{"formula": "C32H26O8", "sg": "P-1, no. 2", "xc": "r2SCAN+rVV10", "average QTAIM charge of C [e]": 0.22, "average QTAIM charge of H [e]": 0.09, "average QTAIM charge of O [e]": -1.19}